Calculated properties

hafnium niobium titanium oxide (Hf₂NbTiO₈) (space group P4̄m2) / r2SCAN+rVV10 / largest spin moment on one atom 0.425 μB